First-principles data

rVV10 gives InGaAl3P5 [Imm2] a computed band gap of 1.57 eV.

rVV10+SOC gives SnSTe [P3m1] a computed band gap of 0.00 eV.

BEEF-vdW predicts that CdGa4Bi4Te [R3m] has a computed band gap of 0.00 eV.

LDA predicts that YNi2P2 [P-3m1] (on the lattice of ScNi2P2) has a computed band gap of 0.00 eV.

HISS+SOC predicts that Ba3MoO6 [C2/m] has a computed band gap of 4.04 eV.

GFN1-xTB (tight binding) gives BN [Fmm2] a computed band gap of 3.79 eV. As measured, BN (hexagonal, P63/mmc) has a band gap of 6.4 eV (approximate).

r²SCAN gives Ag2CdGeSe2Te2 [Fmm2] a computed band gap of 0.00 eV.

HSE06 predicts that Zr2InGa [P4/mmm] has a computed band gap of 0.00 eV.

HSE06 gives SnGe [P-6m2] (+1.5% uniaxial strain along [0001], other dimensions held) a computed band gap of 0.00 eV.

rMS-RPBEl gives TaW3 [P2/m] a computed band gap of 0.00 eV.

vdW-DF3-opt1 gives CaNi3Al2 [P6/mmm] (at 8 GPa) a computed band gap of 0.00 eV.

HSE12 predicts that MgCdS2 [R3m] (at 3 GPa) has a computed band gap of 3.43 eV.

DD-r2SCANH+SOC gives CsRbInBr5 [Pmmm] a computed band gap of 4.71 eV.

HSE06 predicts that Sc2SbSe [P4/mmm] (on the lattice of In2SbSe) has a computed band gap of 0.00 eV.

DD-r2SCANH predicts that RbHCl2 [I4/mcm] has a computed band gap of 8.90 eV.

HSE06 gives Mo3GaC2 [P6_3/mmc] (on the lattice of V3GaC2) a computed band gap of 0.00 eV.

HSE06 predicts that NiSiO3 [R-3] (-1.5% uniaxial strain along [0001]) has a computed band gap of 5.12 eV.

HSE06 predicts that α-NaN3 has a computed band gap of 5.35 eV.

r²SCAN gives Cd2TiSe2S2 [Fmm2] a computed band gap of 1.47 eV.

LDA predicts that wurtzite BeS [P63mc] (-1.5% biaxial strain in the (11-20) plane) has a computed band gap of 3.23 eV. As measured, unstrained BeS (F-43m) has a band gap of 5.5 eV.

HSE06 predicts that ScCo3B [Pm-3m] has a computed band gap of 0.00 eV.

evGW0@r2SCAN predicts that SrIn2Se4 [I422] has a computed band gap of 3.12 eV.

HSE06 predicts that BaRhSi3 [Fmm2] has a computed band gap of 0.00 eV.

HSE06 gives NaInSe2 [P-3m1] (-3% biaxial strain in the (0001) plane, other dimensions held) a computed band gap of 2.07 eV.